DFT results

Calculations on a Sn-on-Sb substitution (Sn(Sb)) in monoclinic Ga5PAs3Sb (Cm, No. 8) (1 in 5) with DFT-PBEsol yield a ΔE_sub of 0.7 eV.
Calculations on a Sn-on-Ga substitution (Sn(Ga)) (11-fold site) in hexagonal Mg-Ga compound Mg7Ga4 (P-6m2, No. 187) (1 in 12) with r²SCAN+SOC yield a ΔE_sub of 0.1 eV.